Simulation summary

the aqueous cleavage of the Si-N bond of Si(NH2)F2-NHSiH3 (a cluster model of silicon nitride) by H3PO4 with H3O⁺ (3 further explicit waters, etchant at 1 mol/L, its parts already together, associative path) was studied in r2SCAN-D4/SMD//B3LYP-D4 (remark: this method missed its lab check; in ωB97M-V/SMD it lies below a neighboring minimum, so is no barrier from that side), where its fourth transition-state free energy with respect to infinitely separated reactants (hydrogen transfer, 25 °C) equals -80.2 kJ/mol. Within PBE0-D3(BJ)/SMD//B3LYP-D4, aqueous Si-N bond scission in SiF3-NHSiH3 (a cluster representing silicon nitride) by H3PO4 in the presence of H3O⁺ (3 additional explicit water molecules, 1 M preassociated etchant, associative pathway) (remark: this method missed its lab check) is found to have a ΔG(TS4) vs. separated reactants (Si-N breaks, H transfer, 25 °C) of 29.9 kJ/mol and a relative free energy of the product complex (PC) at 25 °C, with the sum of the isolated reactants set to zero of -33.8 kJ/mol.